Simulation summary

Crystal & Space group & System & Theory & Remark & Thermopower at 600 K for a doping level of 1e+18 cm⁻³ [μV/K] & Thermopower at 600 K for a doping level of 1e+19 cm⁻³ [μV/K] & Thermopower at 600 K for a doping level of 1e+20 cm⁻³ [μV/K] & Thermopower at 600 K for a doping level of 1e+21 cm⁻³ [μV/K] \\
\hline
InCuTe$_{2}$ & I$\bar{4}$2d, tetragonal & holes & r2SCAN+SOC & The undoped crystal's own electrons and holes change the coefficient by 10 μV/K or more up to 10¹⁸ per cm³ at 600 K and up to 10¹⁹ at 900 K, and the second set's often at heavier doping and lower temperature too. Those values, of which some even have their sign reversed, hang on the gap, and on giving electrons and holes the same relaxation time. r2SCAN usually makes a gap too narrow. HSE06 gives these bands a gap of 0.80 eV & 172 & 338 & 167 & 67 \\
TaCuS$_{3}$ & Pnma, orthorhombic & electrons & HSE06+SOC & - & -695 & -497 & -299 & -108 \\
PtPd$_{3}$S$_{4}$ & P4$_{2}$/m, tetragonal & electrons & HSE06+SOC & - & -527 & -335 & -158 & -79 \\
Tl2PbMo2O8 & R-3m & holes & r2SCAN+SOC & - & 790 & 591 & 393 & 194 \\
Sr$_{2}$CaAs$_{2}$O$_{8}$ & R$\bar{3}$m, rhombohedral & holes & HSE06+SOC & - & 810 & 612 & 414 & 222 \\
Sr$_{2}$BN$_{2}$Cl & Pnma, orthorhombic & holes & HSE06+SOC & - & 757 & 559 & 361 & 166 \\
HfS$_{2}$ & P6$_{3}$/mmc, hexagonal & electrons & r2SCAN+SOC & - & -642 & -444 & -252 & -96 \\
ZnBa$_{2}$N$_{2}$ & I4/mmm, tetragonal & electrons & r2SCAN+SOC & The undoped crystal's own electrons and holes change the coefficient by 10 μV/K or more up to 10¹⁸ per cm³ at 600 K and up to 10¹⁹ at 900 K, and the second set's often at heavier doping and lower temperature too. Those values hang on the gap, and on giving electrons and holes the same relaxation time. r2SCAN usually makes a gap too narrow. HSE06 gives these bands a gap of 1.21 eV & -580 & -424 & -231 & -74 \\
SrAl2Se4 & Cccm & electrons & r2SCAN+SOC & - & -606 & -411 & -232 & -91 \\
AuYBaTe$_{2}$Se & Cmcm, orthorhombic & holes & HSE06+SOC & - & 471 & 279 & 130 & 47 \\
cubic double perovskite WZnBa$_{2}$O$_{6}$ & - & holes & HSE06+SOC & - & 850 & 652 & 454 & 257 \\
Ag2CdSiTe3Se & Cm & holes & r2SCAN+SOC & The undoped crystal's own electrons and holes change the coefficient by 10 μV/K or more up to 10¹⁸ per cm³ at 600 K and up to 10¹⁹ at 900 K, and the second set's often at heavier doping and lower temperature too. Those values hang on the gap, and on giving electrons and holes the same relaxation time. r2SCAN usually makes a gap too narrow. HSE06 gives these bands a gap of 1.01 eV & 592 & 409 & 235 & 100 \\